Calculations on the reaction O-[C6H11]* + Ru(EtCp)2 → O-Ru(EtCp)* + [C6H11]EtCp (Ru(EtCp)2 = bis(ethylcyclopentadienyl)ruthenium) at a full inhibitor layer of 3-hexyne (bound by hexyne + H* → C6H11*; 2.5 per nm²), less one molecule per cell, on a-HfO$_{2}$ (6.7 OH/nm²) (1.19 nm² supercell) with rev-vdW-DF2//r2SCAN+rVV10 (remark: not checked against measurements; crowded by its periodic images; one patch of a glass that a learned potential made) yield an activation barrier (from the adsorbed state) of 3.29 eV. Calculations on the etch step (*O)3Si(OH) + H3PO4(g) → (*O)2Si(OH)(OPO(OH)2) + *OH (H3PO4 breaking the Si-O back bond) on a-SiO$_{2}$ (4.1 OH/nm²) (Si site, reactant r(Si-O) = 1.59, 1.62, 1.64, 1.65 Å, rupture of the 1.65 Å bond, A$_{cell}$ = 1.45 nm²) with r2SCAN+rVV10 (remark: this method missed its lab check on barriers; a higher saddle may lie on the way; one patch of a glass that a learned potential made; one site of one small amorphous model; the surface is metastable, as it has a lower form) yield an activation barrier (from the adsorbed state) of 1.11 eV, a transition-state energy (relative to the separated reactants) of -0.36 eV and a reverse barrier of 1.03 eV. Calculations on the etch step (*Si)2SiBr2 + HBr(g) → (*Si)SiBr3 + *SiH (HBr breaking the Si-Si back bond; once the site has reacted with 1 HBr) on Si(111) with a full layer of Br, one on each top Si atom (1.15 nm² surface cell) with RPBE//r2SCAN+rVV10 (remark: r2SCAN+rVV10 missed its lab check on barriers; a barrierless path may exist; a higher saddle may lie on the way; includes the strain of a crowded layer; other bonds change too; the saddle covers only a later part of the step) yield an activation barrier (from the adsorbed state) of -0.60 eV, a transition-state energy (relative to the separated reactants) of -0.57 eV and an overall barrier (largest rise from any state to a later one) of 0.03 eV. With r2SCAN+rVV10, we obtain for the reaction AsH3 → AsH2* + H* on dimerized (100) face of Si$_{0.5}$Ge$_{0.5}$ (2×1 reconstruction, every dimer atom singly Cl-terminated) (1.22 nm² supercell) (remark: this method missed its lab check on barriers; one random arrangement of the alloy) an activation barrier (from the adsorbed state) of 1.59 eV and a transition-state energy (relative to the separated reactants) of 1.44 eV. With optB88-vdW//r2SCAN+rVV10, we obtain for the reaction C4H11O3Si* + H* → C4H10 + H2O3Si* at a full inhibitor layer of butyltrihydroxysilane (bound by Si(nBu)(OH)3 + NH2* → SiC4H11O3* + NH3; 3.4 per nm²) on amorphous Si$_{3}$N$_{4}$ with 4.3 NH$_{2}$ and 4.3 NH per 100 Å² of surface (1.16 nm² supercell) (remark: r2SCAN+rVV10 missed its lab check on layers' densities and losses; its edge-sharing tetrahedra may be unusually reactive; one patch of a glass that a learned potential made; the slab has a lower form) an activation barrier of 3.15 eV, a reaction energy (to the adsorbed products) of -0.13 eV, a reaction energy (to the separated products) of 0.28 eV and a desorption energy of the gaseous product of 0.41 eV. Calculations on the reaction Al-O + CH3OH → Al-OCH3 + H-O of one molecule with one Al-O bond in non-crystalline Al$_{2}$O$_{3}$ (one representative scissile bond (1.91 Å), attacked Al centre bound to 5 O, leaving-group O bound to 4 Al at 91°, 92° and 156° to the scissile bond) with rev-vdW-DF2 on r2SCAN+rVV10 geometries (remark: barely checked against measurements; a learned potential made the glass; other bonds change too; probably about 0.2 eV too low, to judge by coupled cluster on molecules; the search is unsure in glasses with a metal; the attacked bond doesn't fully break) yield an activation barrier (from the molecule's lowest state beside the bond) of 1.35 eV.